First-principles data

Task: estimate the rev-vdW-DF2 result for the band of the Si-O stretch of OH bonded to Si (mixed with the motion of the slab's own bonds; 3 modes per cell) at the reacting site before the step Hf-O-H* + ZnEt2 → Hf-O-ZnEt* + C2H6 (earlier: HfCl4 binds at O-H and loses Cl as HCl, then H2O replaces the grafted group's Cl with OH, releasing HCl (three times)) on hydroxylated (101) face of α-cristobalite SiO2 with 4.9 OH nm⁻² present as single silanols (1.6 nm² cell).
Answer: average length of the bonds undergoing the stretching vibration 1.633 Å

Q: What does r²SCAN+rVV10 give for the band of the C-C stretch of CH3 bonded to C (mixed with the rock of CH3 bonded to C; the higher in wavenumber of 2 such; 3 modes per cell) at the reacting site after the step Si-H* + Hf(NEtMe)4 → Si-Hf(NEtMe)3* + HNEtMe on (111) face of silicon with one hydrogen atom chemisorbed on each outermost atom (1.2 nm² cell) (remark: the product may have lower forms)?
A: The average length of the bonds undergoing the stretching vibration is 1.526 Å, the Cartesian interatomic force constant along the bond is 17.5 eV/Å² and the fraction of the band's vibrational character from the assigned motion is 32 %.

Q: What does rev-vdW-DF2 give for the band of the Si-H stretch of SiH2 bonded to N and O (the lower in wavenumber of 2 such; one mode per cell) at the reacting site before the step O-H* + O-SiH2(NHtBu)* → (O)2SiH2* + tBuNH2 (earlier: SiH2(NHtBu)2 binds at O-H and loses NHtBu as tBuNH2) on amorphous InGaZnO4 slab bearing 6.9 OH per square nanometer of surface (1.2 nm² cell) (remark: one small patch, and a learned potential made the glass)?
A: The average length of the bonds undergoing the stretching vibration is 1.501 Å.

Q: What does DFT (PBEsol) give for the band of the antisymmetric N-H stretch of NH2 bonded to Si (one mode per cell) at the reacting site after the step N-H* + HfI4 → N-HfI3* + HI on β-Si3N4(0001) with 6.0 NH2/nm² and 6.0 NH/nm² (1.5 nm² cell) (remark: the product may have lower forms)?
A: The average length of the bonds undergoing the stretching vibration is 1.022 Å.

Q: What does r²SCAN+rVV10 give for the band of the antisymmetric Hf-O stretch of O bonded to three Hf (mixed with the skeletal bend at Hf bonded to seven O; antisymmetric Hf-O stretch of O bonded to two Hf; one mode per cell) at the reacting site before the step (O)2HfCl2* + H2O → (O)2HfCl(OH)* + HCl (earlier: HfCl4 binds at O-H and loses Cl as HCl, then the grafted group loses Cl as HCl to another O-H) on hydroxylated m-HfO2(-111) with 2.3 terminal and 2.3 bridging OH groups per nm² (1.3 nm² cell)?
A: The average length of the bonds undergoing the stretching vibration is 2.046 Å and the Cartesian interatomic force constant along the bond is 8.8 eV/Å².

Q: What does r²SCAN+rVV10 give for the band of the C-H stretch of CH2 bonded to C and three Ru (the higher in wavenumber of 2 such; one mode per cell) at the reacting site after the step ZnEt* → Zn* + Et* (earlier: ZnEt2 dissociates at its bond to Et) on bare Ru(0001) (1.0 nm² cell) (remark: the product may have lower forms)?
A: The average length of the bonds undergoing the stretching vibration is 1.151 Å and the Cartesian interatomic force constant along the bond is 17.6 eV/Å².